First-principles data

Calculations on ZnAlB4 in #191 with r2SCAN meta-GGA yield a density of 4.295 g/cm³, a mean distance to the nearest neighbour of 1.965 Å, a lattice constant a of 3.019 Å, a lattice constant c of 6.642 Å and a mean distance from the Zn site to its 12 nearest neighbours of 2.470 Å.